mBEEF predicts that the CdZn2Se3(010) surface [Cc, no. 9] (12.3 Å film) has a computed energy gap of 2.1 eV.
HSE06 hybrid DFT gives PtAgO2 [C2/m] a computed energy gap of 1.2 eV.
PBE0 gives cubic KNbO3 a computed energy gap of 3.6 eV.
DFT (PBEsol) predicts that BaMgIn3Ga [P3m1, no. 156] has a computed energy gap of 0.0 eV.
HSE06 hybrid DFT predicts that Zr6CuTe2 [P-62m, no. 189] has a computed energy gap of 0.0 eV.
DFT (PBEsol) gives the Fe3B4(010) surface [Immm, no. 71] (5.9 Å film) a computed energy gap of 0.0 eV.
WC gives LiY [Cmmm, no. 65] a computed energy gap of 0.0 eV.
DFT-LDA predicts that the ordered Ga0.5Al0.5Cl2(001) surface [P21/c, no. 14] (14.1 Å film) has a computed energy gap of 4.2 eV.
DFT (PBEsol) gives a (110) film of Ti4FeNi (about 8 Å thick, with Co for the outermost Fe) a computed energy gap of 0.0 eV.
PBEsol+DMFT gives the Zr4FeCu3(110) surface [P4/mmm, no. 123] (6.8 Å film) a computed energy gap of 0.0 eV.
PBEsol+DMFT gives the (101) surface of CaLaCo4P4 [P4/mmm] (14.2 Å film) a computed energy gap of 0.0 eV.
vdW-DF-cx gives the LuCo2Ge2(100) surface [I4/mmm, no. 139] (7.7 Å film) a computed energy gap of 0.0 eV.
HISS gives the Cs2RbMnO4(100) surface [Imm2, no. 44] (6.3 Å film) a computed energy gap of 3.5 eV.
HSE12 predicts that the Mg2Zn2S3Te(010) surface [Cm, no. 8] (10.0 Å film) has a computed energy gap of 3.6 eV.
HSE06 hybrid DFT predicts that the fcc Pt(311) surface (4.7 Å film) has a computed energy gap of 0.0 eV. As measured, bulk Pt (Fm-3m) has a band gap of 0 eV (a metal, no gap).
HSE12 predicts that a (101) thin film of LaPdBi2 (about 8 Å thick (on the ordered crystal's own axes)) has a computed energy gap of 0.0 eV.
DSH predicts that LaYO3 [R-3, no. 148] has a computed energy gap of 6.5 eV.
HSE06 hybrid DFT gives VSiSb [P4/nmm, no. 129] a computed energy gap of 0.0 eV.
rev-vdW-DF2 predicts that the TlSe-type TlInTe2(101) surface [I4/mcm, no. 140] (8.1 Å film) has a computed energy gap of 0.8 eV. Experimentally, bulk TlInTe2 (I4/mcm) has a band gap of 0.86 eV (indirect).
HSE06 hybrid DFT gives NaLiNb2Se4 [P-3m1] a computed energy gap of 1.0 eV.
HSE06 hybrid DFT gives AuCuS4 [P2/c, no. 13] a computed energy gap of 0.9 eV.
r2SCAN meta-GGA predicts that the Ta5Ru(110) surface [P4/mmm, no. 123] (11.3 Å film) has a computed energy gap of 0.0 eV.
BEEF-vdW gives the SrAuBi(110) surface [F-43m, no. 216] (10.0 Å film) a computed energy gap of 0.0 eV.
HSE06 hybrid DFT gives the NaO2Br(010) surface [P21/c, no. 14] (5.7 Å film) a computed energy gap of 3.7 eV.
HSE06 hybrid DFT predicts that a (001) thin film of RbAgS3 (about 10 Å thick (on the ordered crystal's own axes)) has a computed energy gap of 2.3 eV.
HSE06 hybrid DFT gives Co4Fe3Ni [P-4m2, no. 115] a computed energy gap of 0.0 eV.
HSEsol predicts that the Mg2CuInS4(100) surface [I-42m, no. 121] (8.4 Å film) has a computed energy gap of 2.3 eV.
HSE06 hybrid DFT predicts that the (10-11) surface of W6Ni7 [R-3m] (8.0 Å film) has a computed energy gap of 0.0 eV.
HSE03+SOC predicts that the RbSr2TaO5(010) surface [Immm, no. 71] (9.4 Å film) has a computed energy gap of 2.3 eV.
r2SCAN meta-GGA predicts that the (100) surface of YCuSi3 [P2/m] (7.9 Å film) has a computed energy gap of 0.0 eV.
HSE06 hybrid DFT predicts that Ta2NbCN2 [P3m1] has a computed energy gap of 0.0 eV.
PBEsol+DMFT gives the ZrPdAg(110) surface [I4mm, no. 107] (4.9 Å film) a computed energy gap of 0.0 eV.